β-BiAgSe₂
functional: r2SCAN
E_f: -0.32 eV/atom
experiment: BiAgSe2 (P-3m1): formation enthalpy = -94.1 kJ/mol, or -0.244 eV/atom (298 K, EMF)

Ti₄As₃ (space group I4̄3d, No. 220)
functional: r2SCAN
E_f: -0.99 eV/atom

OsFeSr₂O₆ (space group P4/mmm, No. 123)
functional: r2SCAN+U
E_f: -2.26 eV/atom

ZrCu₃AgTe₄ (space group P4̄3m, No. 215)
functional: r2SCAN
E_f: -0.36 eV/atom

V₂Cr₃S₆Cl₂ (space group P3̄m1, No. 164)
functional: r2SCAN
E_f: -1.16 eV/atom

H₄O₄S₂Cl₄ (space group P2₁, No. 4)
functional: r2SCAN+D4
E_f: -0.84 eV/atom

K2SrSn4 (space group C2/c), no spin
functional: PBE
E_f: -0.29 eV/atom

CrAlO₃ (space group R32, No. 155)
functional: r2SCAN+U
E_f: -2.87 eV/atom

ZnMn₂As₂ (space group P4₂/nmc, No. 137)
functional: r2SCAN+rVV10
E_f: -0.34 eV/atom

Be₂YbP₂ (space group P3̄m1, No. 164), spin-restricted
functional: r2SCAN
E_f: -0.90 eV/atom

Al₃CuNi₂Hf₃ (space group P6̄2m, No. 189)
functional: r2SCAN
E_f: -0.58 eV/atom

fluorite TiO2 (space group Fm-3m)
functional: PBE
E_f: -2.74 eV/atom
experiment: TiO2 (rutile, P42/mnm): formation enthalpy = -912 kJ/mol, or -3.15 eV/atom (298 K)

AlGdCaO₄ (space group I4mm, No. 107)
functional: r2SCAN
E_f: -3.47 eV/atom

InSiI₅ (space group Cmme, No. 67)
functional: r2SCAN+rVV10
E_f: -0.36 eV/atom

Pd₄Y₅ (space group P1̄, No. 2)
functional: r2SCAN
E_f: -0.79 eV/atom

WBaO₄ (space group I4̄2m, No. 121)
functional: r2SCAN
E_f: -2.79 eV/atom
experiment: WBaO4 (I41/a): formation enthalpy = -407.7 kcal/mol (298 K)

In₂Ba₇Se₆F₈ (space group C2/m, No. 12)
functional: r2SCAN
E_f: -2.99 eV/atom

W₂CaO₇ (space group R3̄m, No. 166)
functional: PBE
E_f: -2.44 eV/atom

OsThSe (space group F4̄3m, No. 216)
functional: r2SCAN
E_f: -0.37 eV/atom

CaCuAsF (space group P4/nmm)
functional: r2SCAN
E_f: -1.92 eV/atom

TaGaO₄ (space group P2₁2₁2, No. 18)
functional: r2SCAN+rVV10
E_f: -2.69 eV/atom

Ru₂RbGeAs (space group I4mm, No. 107)
functional: r2SCAN
E_f: -0.28 eV/atom

CuLiS (space group F4̄3m, No. 216)
functional: r2SCAN
E_f: -0.84 eV/atom

Sr2SeS (space group I41/amd)
functional: r2SCAN+rVV10
E_f: -2.43 eV/atom